Computed values

gas-phase dissociative electron attachment e⁻ + AlMe2(NMe2) → AlMe2 + NMe2⁻
functional: ωB97M-V//ωB97X-D3(BJ)
remark: not checked against measurements
thermochemical reaction threshold ΔE(0 K): 3.68 eV